Simulation summary

Crystal  Symmetry  Functional  Remark  Mixing energy relative to LaCl$_{3}$ and YCl$_{3}$ in the P63/m structure [meV/atom]
LaYCl$_{6}$ (lanthanum yttrium chloride)  P$\bar{6}$  WC  doubtful: it includes the strain energy of another functional's geometry  -7.964